DFT results

CaBe2Ge2-type HoIr2Si2
functional: DFT-r2SCAN
remark: 4f levels left out
calculated band gap: 0.00 eV

AsN4Pa3 (#166)
functional: DFT-r2SCAN
rigidity modulus: 86 GPa
tensile modulus: 220 GPa

AlIrCl6 (aluminum iridium chloride) (#15)
functional: r2SCAN+rVV10
formation energy from the elements: -1.26 eV/atom

(101) B2LaO6Y surface (#31)
functional: DFT-r2SCAN
specific surface energy: 0.95 J/m^2

Cu2Mo4O13 (copper molybdenum oxide) (#2)
functional: DFT-HSE06
calculated band gap: 1.42 eV

La4N6O5Si4 (#198)
functional: DFT-HSE06
calculated minimum direct energy gap: 4.82 eV

Ba2Cl2O2Zn (#64)
functional: DFT-HSE06
calculated minimum direct energy gap: 4.50 eV
calculated energy gap including spin-orbit interaction: 4.49 eV

Ba4AgGa6AsSe10S6 (Pm)
functional: DFT-r2SCAN
V/N: 28.4 A^3/atom

(10-1) Cl2HgI2Rb2 surface (#11)
functional: r2SCAN+rVV10
ionization potential (IP): 5.86 eV

intermetallic VNi2Bi (#139)
functional: DFT-r2SCAN
mass per unit volume: 8.89 g/cm³
cohesion energy: 4.11 eV/atom
density of states at the Fermi energy: 0.668 per eV per atom

FeSi (iron monosilicide) (#62), (011) surface
functional: DFT-r2SCAN
vacuum work function: 4.52 eV

CdO6PbTe (#150)
functional: DFT-r2SCAN
energy relative to the most stable decomposition products: -27 meV per atom

KSc6Zr2N9 (potassium scandium zirconium nitride) (#194), (0001) surface
functional: DFT-r2SCAN
vacuum work function: 1.81 eV

(001) Ge2Si surface (#51)
functional: the study of adsorption in HSE06+D4 (starting from r2SCAN's structures)
S* adsorption energy ΔE_ads (hybrid DFT, HSE06+D4): -0.63 eV
HSE06+D4 adsorption energy difference (O minus S): 0.96 eV

TlI (thallium monoiodide) (#63)
functional: HSE06+D3
magnetic moment: 0.00 Bohr magnetons per atom

InAl4N5 (indium aluminum nitride) (#36)
functional: DFT-r2SCAN
mass per unit volume: 4.31 g/cm³
energy relative to the most stable decomposition products: 24 meV per atom
cohesion energy: 5.37 eV/atom